Calculated properties

According to DFT-LDA, the (110) surface plane of CrTi<sub>4</sub>N<sub>5</sub> (space group I4/mmm) (8.4 Å film) (remark: not the ground state; doubtful: it includes the strain energy of another functional's geometry) has a γ<sub>surf</sub> of 1.47 J/m^2. According to r²SCAN, the (11-20) surface of TaNb3C2N2 (space group P-6m2) (7.5 Å film) has a γ<sub>surf</sub> of 3.13 J/m^2. At the HSE level, the (100) surface plane of SnPt<sub>2</sub> (space group I4/mmm) (9.8 Å film) (remark: doubtful: it includes the strain energy of another functional's geometry) shows a γ<sub>surf</sub> of 1.35 J/m^2. At the r²SCAN level, the (100) surface plane of ZnYSbO (space group P4/nmm) (4.0 Å film) shows a γ<sub>surf</sub> of 0.68 J/m^2. At the r2SCAN+D3(BJ) level, the (11-20) surface of In4PSb3 (space group R3m) (11.2 Å film) (remark: doubtful: it includes the strain energy of another functional's geometry) shows a γ<sub>surf</sub> of 0.54 J/m^2. At the HSE level, the (001) surface of RbInPo (space group Cmcm) (8.3 Å film) (remark: doubtful: it includes the strain energy of another functional's geometry) shows a γ<sub>surf</sub> of 0.26 J/m^2. At the r²SCAN level, the (110) surface plane of Sn<sub>2</sub>Au<sub>2</sub>CuAg (space group Cmme) (5.3 Å film) shows a γ<sub>surf</sub> of 0.62 J/m^2. According to r2SCAN+rVV10, the (010) surface of Hf6CoPd2 (space group Amm2) (13.7 Å film) (remark: doubtful: it includes the strain energy of another functional's geometry) has a γ<sub>surf</sub> of 1.81 J/m^2.